Zr2Ni3Si4 (Cmce, #64), r2SCAN structure, axes a < c < b
functional: r2SCAN
ballistic-limit conductance per cross-sectional area, current crossing the (111) plane: 0.409 ×10¹⁵ S/m²

a free-standing (001) film of 6 cation layers cut from θ (C2/m) Al2O3, indexed on a 11.8 × 2.9 × 5.6 Å cell, 2×1 cell, with 1 H2O taken up on each face per 34 Å² cell
functional: r2SCAN+rVV10
remark: not checked against measurements
ECoN in cation layer 1 from the surface (mean of both sides): 4.8
ECoN in cation layer 2 from the surface (mean of both sides): 4.9
ECoN in cation layer 3 from the surface (mean of both sides): 4.9

second transition state in the aqueous oxidation of the Ge-H bond of GeF3-H by HO2⁻, 3 further explicit waters, etchant at 1 mol/L, multistep oxidation; at this point: 4 H transfers
functional: B3LYP-D4/C-PCM
distance between the central Ge and the leaving H: 1.523 Å
magnitude of the imaginary wavenumber: 513 cm-1

interstitial H in a stack of amorphous Al2O3 between Mo(110) electrodes with 6.2 more O per nm², 1.1 Å from the electrode's outer plane at interface 1, 8.9×10¹³ per cm²
functional: PBEsol
remark: one site in one model; not checked against measurements
defect formation energy for electrons exchanged with the electrode Fermi level, with respect to H2 molecules: -0.62 eV